Simulation summary

| Formula | Symmetry | System | Theory | Remark | Result | experiment |
|---|---|---|---|---|---|---|
| ScRh4 | I4/m | - | PET-MAD-S 1.6 (machine-learned potential) | - | volume 14.7 Å3/atom | - |
| calcium cobalt silicide (CaCoSi) | P4/nmm | Rh at the Co position, 1 in 8 | mBEEF | - | electronic density of states near the Fermi level (within about 0.4 eV) 0.501 states/eV per atom | - |
| Sc3Ga2Al3N8 | P3m1 | In substituting for Ga (site 2 of 2), 1 in 6 | HSE06 | - | calculated largest energy gap near the Fermi level 3.537 eV; calculated HOMO-LUMO gap 3.537 eV | - |
| intermetallic LaGaAl | P6_3/mmc | Si at the Al position, 1 in 8 | PET-MAD-S 1.6 (machine-learned potential) | - | energy of substitution -0.39 eV | - |
| intermetallic NbWMo14 | P4/mmm | neutral interstitial H, 32-atom cell | WC | - | electronic density of states near the Fermi level (within about 0.4 eV) 0.620 states/eV per atom | - |
| Sr2AgBi | Fm-3m | (110) surface, 8.4 Å film | HSE12s | doubtful: it includes the strain energy of another functional's geometry | surface energy σ 0.52 J m-2 | - |
| In2Ga5As2Sb5 | Imm2 | Te at the As position, 1 in 4 | AM05 | doubtful: it includes the strain energy of another functional's geometry | energy of substitution 0.25 eV | - |
| ordered LaFeSi1.25Ge0.75 | Cm | - | r²SCAN | - | crystal density 6.444 g/cc; mean nearest-neighbour distance 2.494 Å; cell parameter a 8.816 Å; lattice parameter b 8.312 Å; unit-cell edge length c 8.342 Å; β (conventional cell) 106.5 degrees | - |
| Ba2Nb5O9 | P4/mmm | Rb substituting for Ba, 1 in 4 | HSE06 | - | energy of substitution 1.83 eV | - |
| palladium cobalt nickel germanide (PdCo2NiGe2) | P3m1 | (11-20) face, 8.0 Å film | optB86b-vdW | - | magnetic moment per atom 0.28 μ_B/atom | - |
| (110)-oriented intermetallic La4YIn5 surface | P4/mmm | 10.8 Å film | EV93 | - | electronic density of states near the Fermi level (within about 0.2 eV) 0.810 states/eV per atom | - |
| intermetallic TiMoGa | I4mm | Al at the Ga position, 1 in 9 | r²SCAN | - | electronic density of states near the Fermi level (within about 0.4 eV) 0.871 states/eV per atom | - |
| SrCa2Al | P4/mmm | (110) surface, 8.0 Å film | LDA | - | calculated E_g 0.00 eV | - |
| ordered VMoGe1.5Si2.5 | Amm2 | Zr at the vanadium position (next to 3 Ge and 7 Si), 1 in 6 | MS-B86bl | - | electronic density of states near the Fermi level (within about 0.4 eV) 0.341 states/eV per atom | - |
| intermetallic HfAuIn | F-43m | - | r²SCAN | - | cell parameter a 6.430 Å | - |
| stannite Cu2ZnGeS4 | I-42m | Bi at the Ge position, 1 in 4 | PBEsol | - | energy of substitution 1.39 eV | - |
| monoclinic WO3 | P2_1/c | Re at the W position (site 1 of 2), 1 in 8 | HSE06 | doubtful | calculated largest energy gap near the Fermi level 1.601 eV | WO3 (P21/c): band gap 2.6 eV (n-type) |
| Zr2Pd4ZnAl | P-3m1 | (10-10) surface, 7.4 Å film | PBEsol | - | work function 3.97 eV | - |
| indium aluminum antimonide (InAl5Sb6) | Pm | neutral Sb vacancy defect (site 5 of 6), 24-atom cell | HSE06 | doubtful | net μ_spin per cell 0.000 μB; max. atomic spin moment m_s 0.000 μB | - |
| (110)-oriented intermetallic Zr2TiCu surface | P4/mmm | 10.8 Å film | r²SCAN+D3(BJ)-ATM | doubtful | electronic density of states near the Fermi level (within about 0.2 eV) 1.205 states/eV per atom | - |
| (11-20)-oriented intermetallic Co3PtNi2 surface | P3m1 | 7.7 Å film | HSEsol | doubtful: it includes the strain energy of another functional's geometry | surface energy σ 1.91 J m-2 | - |
| (100)-oriented TlSbF6 surface | C2/m | 3.8 Å film | TASK | - | E_vac − E_CBM 2.93 eV | - |
| Heusler NbCo2Al | - | Na at the Nb position, 1 in 8 | r²SCAN | - | electronic density of states near the Fermi level (within about 0.4 eV) 0.360 states/eV per atom; spin polarisation in the vicinity of the Fermi level 66.72 %; net μ_spin per cell 12 μB; max. atomic spin moment m_s 1.056 μB | - |
| Cu3AsSe4 | P-43m | - | SevenNet-0 (machine-learned potential) | - | bulk elastic modulus 56 GPa | - |
| (010)-oriented PdTeSe surface | P2_1/m | 11.7 Å film | PET-OMat-S (machine-learned potential) | - | surface energy σ 0.59 J m-2 | - |
| cobalt germanide (CoGe) | Pnma | (001) face, 9.1 Å film | HSE06 | - | work function 4.54 eV | - |
| ordered MgCo2As1.5P0.5 | Amm2 | - | PBEsol+DMFT | - | largest screened d-shell local moment in the paramagnetic phase 0.246 μB; maximum instantaneous local moment of a d shell 1.362 μB; quasiparticle mass enhancement factor m*/m_b 1.448 | - |
| palladium copper arsenide (Pd6CuAs) | C2/m | - | r²SCAN | - | electronic density of states near the Fermi level (within about 0.4 eV) 0.671 states/eV per atom | - |
| strontium gallium phosphide (SrGaP) | Pnma | As at the P position, 1 in 8 | r²SCAN | - | cell parameter a 7.303 Å; lattice parameter b 4.617 Å; unit-cell edge length c 8.740 Å; average nearest-neighbor distance at the 2-coordinate dopant site 2.584 Å; change in cell volume per atom 0.893 % | - |
| scandium silver carbide (Sc2Ag2C) | R-3m | - | optB86b-vdW | - | electronic density of states near the Fermi level (within about 0.2 eV) 0.465 states/eV per atom | - |
| CeRuSiH | P4/nmm | neutral Ce vacancy defect, 32-atom cell | r²SCAN | - | electronic density of states near the Fermi level (within about 0.4 eV) 0.836 states/eV per atom; spin polarisation in the vicinity of the Fermi level 54.45 %; net μ_spin per cell 4.52 μB; max. atomic spin moment m_s 0.747 μB | - |
| CdI2-type CoBr2 | - | 2D sheet, 4 layers | r²SCAN | - | E_vac − E_CBM 5.15 eV | - |